Relaxed structures from a DFT study of these cases:
- the reaction Hf(OH)3* + F* + H2O(g) → Hf(OH)4* + HF(g) at a top Hf atom (originally bonded to 6 F; already out on the surface, 6.3 Å from its lattice site) on fluorinated monoclinic HfO2(-111), with 18.3 F per nm²
- the reaction Hf(OH)4* → Hf vacancy + Hf(OH)4(g) at a top Hf atom (originally bonded to 6 F; already out on the surface, 6.3 Å from its lattice site) on fluorinated monoclinic HfO2(-111), with 18.3 F per nm²
- the reaction Hf* + 4 F* → Hf vacancy + HfF4(g) at a top Hf atom (originally bonded to 6 F; already out on the surface, 6.3 Å from its lattice site) on fluorinated monoclinic HfO2(-111), with 18.3 F per nm²
- the reaction Hf* + 4 F* + 4 H2O(g) → Hf vacancy + Hf(OH)4(g) + 4 HF(g) at a top Hf atom (originally bonded to 6 F; already out on the surface, 6.3 Å from its lattice site) on fluorinated monoclinic HfO2(-111), with 18.3 F per nm²
- a top Hf atom (originally bonded to 6 F; already out on the surface, 6.3 Å from its lattice site) carrying 3 OH (the surface has 3 F fewer) on fluorinated monoclinic HfO2(-111), with 18.3 F per nm²
- a top Hf atom (originally bonded to 6 F; already out on the surface, 6.3 Å from its lattice site) carrying 4 OH (the surface has 4 F fewer) on fluorinated monoclinic HfO2(-111), with 18.3 F per nm²

They can include metastable forms and reference structures, such as a clean host or a free molecule. Learned potentials proposed many of the starting structures, and made any amorphous part.

A slab (F44H4Hf36O52), relaxed in r2SCAN+rVV10 with the first 48 atoms held:
136
Lattice="11.8704 0 0 -4.9449 11.0328 0 0 0 30" pbc="T T F"
F 9.338 1.95 6.002
F 3.736 5.632 6
F -1.868 9.308 6
F 6.496 1.331 6.55
F 0.893 5.012 6.549
F 7.156 8.689 6.55
F 2.478 2.904 6.79
F 8.741 6.584 6.793
F 3.136 10.257 6.793
F -0.059 2.375 6.91
F 6.208 6.051 6.912
F 0.603 9.726 6.913
F 7.902 3.656 7.112
F 2.297 7.333 7.113
F -3.308 11.009 7.113
F 10.588 0.273 7.436
F 4.982 3.952 7.436
F -0.624 7.63 7.437
O 4.238 0.622 7.831
Hf 9.644 2.478 7.787
O -1.368 4.301 7.831
Hf 4.039 6.155 7.787
O 4.898 7.978 7.832
Hf -1.566 9.832 7.787
Hf 6.326 0.195 8.047
Hf 0.721 3.875 8.045
Hf 6.986 7.552 8.046
Hf 3.796 2.488 8.232
Hf -1.809 6.166 8.234
Hf 4.457 9.844 8.233
F 8.348 0.873 8.5
F 2.743 4.551 8.499
F -2.862 8.229 8.502
Hf 0.484 0.349 8.714
Hf 6.749 4.027 8.713
Hf 1.143 7.705 8.713
F 1.806 2.053 8.871
O 5.873 2.157 8.941
F 8.072 5.729 8.873
O 0.267 5.835 8.941
F 2.467 9.407 8.875
O 6.533 9.512 8.942
O -0.677 2.062 9.205
O 5.588 5.74 9.205
O -0.017 9.419 9.206
O 8.494 3.226 9.455
O 2.889 6.904 9.455
O -2.716 10.583 9.456
O 3.791 2.9 10.188
O -1.784 6.589 10.175
O 4.482 10.314 10.157
O 6.602 0.19 10.488
O 1.014 3.871 10.525
O 7.262 7.561 10.48
O 0.216 0.271 10.799
O 6.477 3.944 10.814
O 0.879 7.613 10.825
Hf 5.481 1.987 11.111
Hf -0.108 5.655 11.107
Hf 6.153 9.334 11.092
O 4.85 7.779 11.187
O 4.205 0.415 11.261
Hf -0.269 2.298 11.257
O -1.381 4.081 11.269
Hf 5.969 5.999 11.282
Hf 0.377 9.678 11.317
Hf 8.54 3.504 11.516
Hf 2.934 7.165 11.483
Hf -2.679 10.849 11.516
O 9.679 1.692 11.647
O 4.01 5.366 11.563
O -1.559 9.038 11.577
Hf 8.365 0.105 11.721
Hf -2.855 7.479 11.721
Hf 2.786 3.753 11.807
O 8.022 5.553 11.973
O 2.434 9.216 12.026
O 1.736 1.833 12.098
O 7.24 1.905 12.284
O -3.966 9.284 12.291
O 1.624 5.594 12.368
O 5.05 10.123 12.617
O 4.484 2.846 12.689
O -1.189 6.463 12.675
F -0.137 2.805 13.335
O 5.998 6.37 13.307
O 0.483 10.023 13.378
O 8.71 3.703 13.586
O 3.263 7.374 13.584
O -2.251 10.975 13.608
O -3.214 7.389 13.84
O 8.047 0.033 13.928
O 2.398 3.665 13.943
O 0.143 0.185 14.015
H -0.286 4.329 14.103
Hf 7.656 5.417 14.071
F 0.691 7.493 14.074
Hf 2.174 9.134 14.148
Hf 1.482 1.658 14.273
Hf 7.693 2.135 14.445
O 6.451 3.812 14.548
Hf 2.071 5.731 14.5
F 6.243 8.795 14.494
Hf -3.554 9.428 14.542
Hf 5.193 10.8 14.571
F 5.664 1.367 14.653
F 9.767 1.726 14.706
O -0.032 5.05 14.713
Hf -1.307 6.933 14.654
Hf 4.5 3.419 14.764
O 4.047 5.362 14.91
Hf 4.939 7.151 15.031
O -1.506 8.894 15.016
Hf -0.651 10.732 15.048
F 3.361 1.707 15.215
F 4.014 9.163 15.281
F 9.241 5.543 15.406
F 6.702 6.268 15.691
F 1.829 0.014 15.826
F 2.33 7.406 15.757
F 1.179 9.826 15.754
O 0.534 2.47 15.994
F 8.012 8.591 16.234
F 7.694 1.836 16.315
O 1.897 4.862 16.398
F 5.81 10.818 16.396
H 0.091 1.739 16.463
O -0.56 6.453 16.621
F 4.625 3.304 16.665
Hf -0.114 4.366 16.855
F 4.754 7.242 16.909
F -0.676 10.963 16.925
F 10.053 3.521 16.973
H 2.588 4.991 17.059
H -0.565 7.072 17.36
F 0.346 4.461 18.678

A slab (F44H4Hf36O52), relaxed in r2SCAN+rVV10 with the first 48 atoms held:
136
Lattice="11.8704 0 0 -4.9449 11.0328 0 0 0 30" pbc="T T F"
F 9.338 1.95 6.002
F 3.736 5.632 6
F -1.868 9.308 6
F 6.496 1.331 6.55
F 0.893 5.012 6.549
F 7.156 8.689 6.55
F 2.478 2.904 6.79
F 8.741 6.584 6.793
F 3.136 10.257 6.793
F -0.059 2.375 6.91
F 6.208 6.051 6.912
F 0.603 9.726 6.913
F 7.902 3.656 7.112
F 2.297 7.333 7.113
F -3.308 11.009 7.113
F 10.588 0.273 7.436
F 4.982 3.952 7.436
F -0.624 7.63 7.437
O 4.238 0.622 7.831
Hf 9.644 2.478 7.787
O -1.368 4.301 7.831
Hf 4.039 6.155 7.787
O 4.898 7.978 7.832
Hf -1.566 9.832 7.787
Hf 6.326 0.195 8.047
Hf 0.721 3.875 8.045
Hf 6.986 7.552 8.046
Hf 3.796 2.488 8.232
Hf -1.809 6.166 8.234
Hf 4.457 9.844 8.233
F 8.348 0.873 8.5
F 2.743 4.551 8.499
F -2.862 8.229 8.502
Hf 0.484 0.349 8.714
Hf 6.749 4.027 8.713
Hf 1.143 7.705 8.713
F 1.806 2.053 8.871
O 5.873 2.157 8.941
F 8.072 5.729 8.873
O 0.267 5.835 8.941
F 2.467 9.407 8.875
O 6.533 9.512 8.942
O -0.677 2.062 9.205
O 5.588 5.74 9.205
O -0.017 9.419 9.206
O 8.494 3.226 9.455
O 2.889 6.904 9.455
O -2.716 10.583 9.456
O 3.79 2.899 10.189
O -1.785 6.584 10.177
O 4.484 10.318 10.156
O 6.602 0.192 10.488
O 1.016 3.871 10.53
O 7.262 7.56 10.481
O 0.216 0.27 10.8
O 6.475 3.945 10.814
O 0.881 7.612 10.826
Hf 5.479 1.987 11.112
Hf -0.109 5.658 11.11
Hf 6.155 9.331 11.092
O 4.846 7.78 11.181
O 4.206 0.413 11.259
Hf -0.267 2.297 11.259
O -1.378 4.083 11.278
Hf 5.966 6.001 11.289
Hf 0.377 9.679 11.312
Hf 8.541 3.51 11.511
Hf 2.936 7.163 11.483
Hf -2.678 10.845 11.517
O 9.68 1.695 11.644
O 4.007 5.362 11.564
O -1.559 9.038 11.568
Hf 8.37 0.108 11.715
Hf -2.854 7.481 11.725
Hf 2.788 3.746 11.812
O 8.018 5.555 11.974
O 2.436 9.22 12.019
O 1.74 1.828 12.099
O 7.245 1.91 12.276
O -3.967 9.281 12.292
O 1.62 5.59 12.378
O 5.05 10.122 12.615
O 4.478 2.828 12.695
O -1.178 6.48 12.679
F -0.14 2.772 13.341
O 5.983 6.383 13.311
O 0.482 10.012 13.375
O 8.718 3.706 13.585
O 3.248 7.366 13.575
O -2.249 10.964 13.609
O -3.219 7.384 13.839
O 8.048 0.043 13.93
O 0.148 0.168 14.032
O 2.394 3.658 13.955
H -0.331 4.319 14.091
Hf 7.638 5.426 14.069
F 0.707 7.482 14.138
Hf 2.18 9.132 14.13
Hf 1.49 1.644 14.274
Hf 7.7 2.147 14.419
O 6.44 3.804 14.475
Hf 2.053 5.71 14.495
F 6.228 8.783 14.512
Hf -3.558 9.412 14.55
Hf 5.197 10.788 14.573
F 5.704 1.342 14.684
F 9.77 1.718 14.708
O -0.063 5.031 14.701
Hf -1.311 6.913 14.67
Hf 4.505 3.412 14.776
O 4.03 5.342 14.943
O -1.507 8.882 15.019
Hf 4.899 7.14 15.077
Hf -0.648 10.715 15.05
F 3.376 1.692 15.211
F 3.992 9.172 15.272
F 9.212 5.552 15.422
F 6.664 6.224 15.698
F 1.182 9.783 15.75
F 2.435 7.33 15.779
F -3.103 11.031 15.833
O 0.596 2.463 16.007
F 8.012 8.57 16.238
F 7.792 2.078 16.338
F 1.862 4.847 16.345
F 5.774 10.81 16.409
H 0.225 1.727 16.525
F 4.787 3.205 16.64
O -0.514 6.439 16.61
Hf -0.133 4.326 16.882
F 4.856 7.386 16.941
F -0.656 10.947 16.926
O 10.056 3.523 17.134
H 9.248 3.001 17.177
H -0.501 7.053 17.353
F 0.463 4.462 18.662
